Al$_6$NbNi$_4$W (space group C2/m) by MS-PBEl => formation energy -0.4 eV per atom
Al$_3$Bi$_2$GaSb$_2$ (space group Fmm2) by DFT (r2SCAN) => formation energy -0.1 eV per atom
GaHf$_4$Si (space group I422) by DFT (LDA) (remark: doubtful: it includes the strain energy of another functional's geometry) => formation energy -0.6 eV per atom
La4Pd2Zn3Ag3 (space group Fmm2) by hybrid DFT (HSE06) => formation energy -0.5 eV per atom
AlNb$_6$Sn (space group Pm$\bar{3}$) by DFT-PBEsol => formation energy -0.2 eV per atom
AlInSSe (space group Pm) by PET-MAD-S 1.6+D3(BJ) (machine-learned potential) => formation energy -0.8 eV per atom
NiAs-type STi by RPA@r2SCAN (remark: doubtful: it includes the strain energy of another functional's geometry) => formation energy -1.6 eV per atom [experiment: formation enthalpy = -282.1 kJ/mol, or -1.462 eV/atom (298.15 K)]
monoclinic NiP$_2$ by DFT (r2SCAN) => formation energy -0.4 eV per atom [experiment: formation enthalpy = -129.3 kJ/mol (298 K, relative to white phosphorus)]